Computed values

| Compound | Space group | Functional | ρ_calc [g/cm^3] | avg. NN distance rNN [Å] | Unit-cell edge length a [Å] | Cell length c [Å] |
|---|---|---|---|---|---|---|
| LaLuAl2O6 | R32 | DFT-PBE | 7.228 | 1.991 | 5.338 | 12.96 |